Simulation summary

When the ionizing collision of an electron with a free CHFClBr molecule producing CFClBr + H⁺ + 2e is calculated with r2SCAN-D4//ωB97X-D3(BJ), the thermodynamic energy threshold E_thr at 0 K is 17.47 eV.
We ran PBE0-D3(BJ)//ωB97X-D3(BJ) on the gas-phase dissociative ionization e⁻ + Ru(iPrCp) → Ru⁺ + iPrCp + 2 e⁻ (remark: not checked against measurements; an atom's spin-orbit lowering may be too small) and found that its thermodynamic energy threshold E_thr at 0 K is 10.38 eV.